DFT results

Q: What does r2SCAN meta-GGA give for tetragonal Ba2Mg2As2O (space group I4/mmm, no. 139)?
A: The density is 4.894 g/cm³, the mean distance to the nearest neighbour is 2.566 Å, the lattice constant a is 4.431 Å, the lattice constant c is 16.90 Å and the mean distance from the Mg site to its 2 nearest neighbours is 2.216 Å.

Q: What does DFT (PBEsol) give for CaMgAgEu (space group F-43m) (remark: not the ground state)?
A: The density is 4.953 g/cm³, the mean distance to the nearest neighbour is 3.280 Å, the lattice constant a is 7.576 Å and the mean distance from the Eu site to its 8 nearest neighbours is 3.280 Å.

Task: estimate the r2SCAN meta-GGA result for full-Heusler MnCo2Sn (under uniaxial strain of -1.5% in the [110] direction).
Answer: density 9.248 g/cm³, mean distance to the nearest neighbour 2.557 Å, shortest distance from Co to its first shell of neighbours 2.556 Å, longest distance from Co to its first shell of neighbours 2.587 Å and mean transverse strain 0.419 %

Q: What does r2SCAN meta-GGA give for Cu2CdSiO3Se (space group Cm)?
A: The density is 5.873 g/cm³, the mean distance to the nearest neighbour is 1.899 Å, the lattice constant a is 7.042 Å, the lattice constant b is 7.081 Å, the lattice constant c is 5.522 Å and the β of the conventional cell is 125.9 °.

Q: What does r2SCAN meta-GGA give for tetragonal LaY2AlC (space group P4/mmm, no. 123)?
A: The density is 4.698 g/cm³, the mean distance to the nearest neighbour is 2.694 Å, the mean distance from Y to its 2 nearest neighbours is 2.466 Å and the mean distance from La to its 2 nearest neighbours is 2.584 Å.

Q: What does r2SCAN meta-GGA give for CuHfAs2 (space group R-3m)?
A: The density is 8.686 g/cm³, the mean distance to the nearest neighbour is 2.636 Å, the lattice constant a is 3.819 Å, the lattice constant c is 17.80 Å and the mean distance from the Cu site to its 6 nearest neighbours is 2.613 Å.

Q: What does r2SCAN meta-GGA give for BaSrAu4Ag2Zn4 (space group C2/m)?
A: The density is 9.632 g/cm³, the mean distance to the nearest neighbour is 2.771 Å, the lattice constant a is 16.55 Å, the lattice constant b is 4.506 Å, the lattice constant c is 7.796 Å and the β of the conventional cell is 117.9 °.

Q: What does r2SCAN meta-GGA give for Ag10CoNi (space group I4/mmm)?
A: The density is 10.19 g/cm³, the mean distance to the nearest neighbour is 2.778 Å, the lattice constant a is 4.063 Å, the lattice constant c is 23.63 Å and the mean distance from the Ag site to its 12 nearest neighbours is 2.865 Å.

Q: What does r2SCAN meta-GGA give for trigonal Be3Zn3Se5Te (space group P3m1, no. 156)?
A: The density is 4.934 g/cm³, the mean distance to the nearest neighbour is 2.324 Å, the lattice constant a is 3.877 Å, the lattice constant c is 19.27 Å and the mean distance from the Be site to its 4 nearest neighbours is 2.316 Å.

Q: What does DFT (PBEsol) give for orthorhombic MgSn2BiAs (space group Cmc21, no. 36)?
A: The density is 6.926 g/cm³, the mean distance to the nearest neighbour is 2.882 Å, the lattice constant a is 4.537 Å, the lattice constant b is 17.40 Å, the lattice constant c is 6.627 Å and the mean distance from As to its 6 nearest neighbours is 2.932 Å.

Q: What does r2SCAN meta-GGA give for orthorhombic TiPtCu2 (space group Cmcm, no. 63)?
A: The density is 11.34 g/cm³, the mean distance to the nearest neighbour is 2.582 Å, the lattice constant a is 5.390 Å, the lattice constant b is 9.187 Å, the lattice constant c is 4.377 Å and the mean distance from the Cu site to its 12 nearest neighbours is 2.676 Å.

Task: estimate the r2SCAN meta-GGA result for orthorhombic Ta3W5 (space group Pmm2, no. 25).
Answer: density 18.00 g/cm³, mean distance to the nearest neighbour 2.631 Å, lattice constant a 5.122 Å, lattice constant b 5.137 Å, lattice constant c 5.125 Å and mean distance from the Ta site to its 14 nearest neighbours 2.980 Å